Simulation summary

hydroxylated bixbyite In2O3(111), with 3.4 bridging OH per nm², Si atom (in C4H13N2Si; bonded to H and 2 N, and to O of the surface) of the adsorbed product of the step O-H* + SiH(NMe2)3 → O-SiH(NMe2)2* + HNMe2, coverage 0.56 per nm² | PBEsol ΔSCF on r2SCAN+rVV10 geometries (remark: not checked against measurements; the product may have lower forms) | Si 2p3/2 XPS binding-energy shift relative to Si bonded to H and 3 N in SiH(NMe2)3 vapour -0.51 eV
amorphous In-Ga-Zn-O (In:Ga:Zn = 2:3:1), In atom (bonded to 5 O; 3.22 Å from the defect) at interstitial H (charge +1; as a hydroxyl; nearest metals Ga at 2.3 Å, Ga at 2.6 Å, In at 2.6 Å, In at 3.0 Å and Ga at 3.0 Å) | r2SCAN (remark: not checked against measurements; a learned potential made the glass; without the cell's charged background, about 0.2 eV higher per unit of positive charge; with the core hole its sign may differ) | In 1s binding energy shift without final-state effects, relative to the In average in the defect-free film 0.41 eV | initial-state ΔBE(In 1s) vs. the same atom without the defect 0.10 eV
V_O near the interface of an amorphous Al2O3 layer on bixbyite In2O3(001), 5.2 Å into the amorphous Al2O3 from interface 1 | HSE06 (remark: one site in one model; shallow levels aren't counted; the defect moves or rebonds away from this site; a lower structure may be missing) | thermodynamically stable charge state for all Fermi levels in the gap of bixbyite In2O3 2 e
wurtzite ZnO with Ca on 25% of the cation sites, (0001) film at +3% biaxial strain, one quasi-random Zn36Ca12O48 cell | r2SCAN+rVV10 | effective CN of Zn 4.0 | average bond length of Zn 1.998 Å | effective CN of Ca 4.4 | average bond length of Ca 2.257 Å | effective CN of O 3.8 | average bond length of O 2.035 Å
amorphous In-Ga-Zn oxide (In:Ga:Zn = 1:1:4), Zn atom (neighbours O at 1.85, 1.86 and 2.01 Å; nearest metal Zn at 2.86 Å; 2.15 Å from the defect) at an O vacancy (charge +2; the missing O was bonded to 1 In and 3 Zn; nearest metals Zn at 1.8 Å, Zn at 2.0 Å, Zn at 2.2 Å, In at 2.4 Å and Ga at 3.5 Å) | HSE06 ΔSCF on r2SCAN geometries (remark: not checked against measurements; a learned potential made the glass; without the cell's charged background, about 0.2 eV higher per unit of positive charge) | Zn 2p core-level binding energy shift relative to the Zn average in the defect-free film 0.68 eV
reaction Al(acac)(CH3)2* → Al(acac)(CH3)* + CH3* on Al-terminated Ni2Al3(10-11), acac: acetylacetonate | rev-vdW-DF2 (remark: this method missed its lab check) | reaction barrier measured from the adsorbed reactant 0.38 eV | transition-state energy referenced to the vapor-phase reactant -2.35 eV
reaction Rh(acac)(cod)* → Rh(cyclo[CH2CH2CHCHCH2CHCHCH])(acac)* + H* on Rh(211) precovered with 7.9 O per nm², 1.78 nm² cell, acac: acetylacetonate, cod: 1,5-cyclooctadiene | harmonic transition-state theory on rev-vdW-DF2 (remark: this method missed its lab check on clean surfaces' barriers; the surface itself rearranges; the barrier may be too high, as the path starts above the reactants' lowest state; may be too fast, as any rise to the separated fragments isn't counted) | log10 k_f(200 °C) in s⁻¹ 1.8 | log10 k_f(300 °C) in s⁻¹ 3.7 | log10 k_f(400 °C) in s⁻¹ 5.1
one V atom on suspended single-layer h-BN with a 21.8° tilt GB made of 5-7 rings, N-N bonded, at the transition state for passing through | r2SCAN+rVV10 | height relative to the layer mid-plane (negative below) 2.19 Å | V Bader charge 0.35 e | local magnetic moment on the V atom from Hirshfeld partitioning 4.22 μB | total spin moment of the cell 5 μB | closest V–N distance 2.12 Å | deformation energy, E_def, of the 2D sheet 0.91 eV
pristine Al(110) after an uptake of 2.2 F atoms nm⁻², recoil ejection of AlF from the surface, kick along the outward normal to the group AlF as a whole, which has 7 Al-Al bonds to the surface and whose Al lies 1.67 Å below the highest atom, 0.90 nm² cell at 0 K | r2SCAN | average Al-Al bond length to the surface before the kick 2.84 Å | length of the group's internal Al-F bond before the kick 1.67 Å | summed Bader atomic charges of the moiety before the momentum kick 0.01 e | Bader effective charge of the struck aluminum atom before momentum transfer 0.89 e | mean Bader charge ⟨q_Al⟩ of its bonding partners before the recoil 0.03 e
alpha-Al2O3 (R-3c, #167), Ga_Al–Mg_Al pair, charge +1, spin 1, about C1 symmetry, nucleus: O with 3 Al at 1.83 to 1.92 Å and 1 Mg at 1.96 Å, 4.24 Å from the atom with the most spin | PBEsol on HSE06 geometries | ¹⁷O Fermi contact term -3.42 MHz | A_dip(¹⁷O) (A∥ = A_iso + 2A_dip) -8.56 MHz | atomic spin population (Voronoi partitioning) 0.105 electrons
4H-SiC (P63mc), Mg on Si's site next to Mg on Si's site, on the hexagonal site of Si and the quasi-cubic site of Si, net spin 5 μB at charge +1 and 4 μB at charge 0, in a metastable form at charge 0 | HISS (remark: the spin is unsure; such values missed their lab check) | lattice relaxation energy in charge state +1, starting from the relaxed structure of charge state 0 0.36 eV | S_HR in charge state +1, from the geometry of charge state 0 5.2 | ħΩ (charge +1, +1/0 configuration coordinate) 61 meV | lattice relaxation energy in charge state 0, starting from the relaxed structure of charge state +1 0.42 eV | S_HR in charge state 0, from the geometry of charge state +1 5.7 | ħΩ (charge 0, +1/0 configuration coordinate) 67 meV
TiN (Fm-3m, #225), open step along [11-2] on the Ti-terminated (111) surface, unreconstructed, one layer high, from the vicinal (243) surface with terraces 8.9 Å wide, lowest-energy edge termination in PBEsol at midway chemical potentials, whose least coordinated atom is Ti with 3 neighbours, with 1 more N atom per period than the crystal and its terraces would have, for the Ti atom with 4 neighbours within 2.53 Å | PBEsol | outward relaxation perpendicular to the vicinal surface relative to the bulk-terminated position -0.06 Å | mean bond strain with respect to the bulk crystal -2.4 % | centre of the occupied d band (ε_d − E_F) -2.94 eV